DFT results

We ran r²SCAN on La2NbCrGe6 (P-3m1) and found that its calculated band gap E_g is 0.00 eV.
When a (110) film of LiCl (about 7 Å thick) is calculated with PBEsol, the E_vac − E_VBM is 6.78 eV.
When neutral oxygen in an interstitial position in ordered Hf0.6Zr0.4N (R-3m, rhombohedral) (40-site supercell) is calculated with r²SCAN, the DOS within ~0.4 eV of E_F is 0.275 states/eV per atom.
Experimentally, bulk CdS (sphalerite, F-43m) has a band gap of 2.42 eV (298 K). We ran HSEsol on the (110) surface of zinc-blende CdS (F-43m) (16.5 Å film) and found that its calculated minimum vertical band gap is 2.240 eV.
When an aluminum-on-boron substitution in LaB6 (Pm-3m, cubic) (doped with 8.33% aluminum) is calculated with MS2, the DOS within ~0.4 eV of E_F is 0.141 states/eV per atom.
When FeTeO4F (C2/c, monoclinic) is calculated with PBE (remark: not the ground state), the highest spin magnetic moment among all atomic sites is 4.179 μB.
We ran PBEsol on TiIrSi2 (P2_1/m, monoclinic) and found that its shortest interatomic contact is 2.424 Å.
We ran r²SCAN on a (110)-oriented slab of AlN (ca. 9 Å thick) and found that its EA is 3.29 eV.
When PaBr4 (I4_1/amd, tetragonal) is calculated with PBEsol, the highest spin magnetic moment among all atomic sites is 0.922 μB.
When a 2D slab of CdI2-type MgI2 (P-3m1, trigonal) (2 monolayers) is calculated with PBE+D3, the calculated minimum vertical band gap is 3.939 eV.
When a neutral Sb vacancy (next to 3 Al and 1 Ga) in GaAl2Sb3 (P3m1) (24-atom cell) is calculated with SCAN (remark: doubtful: the moment doesn't fit the electron count, so bands are partly filled on this k-mesh), the total magnetic moment per cell is 0.876 μB and the highest spin magnetic moment among all atomic sites is 0.057 μB.
We ran PW91 on a VMoGe4(0 1 0) slab (P2_1/m, monoclinic) (slab thickness = 6.9 Å) and found that its DOS within ~0.2 eV of E_F is 0.760 states/eV per atom.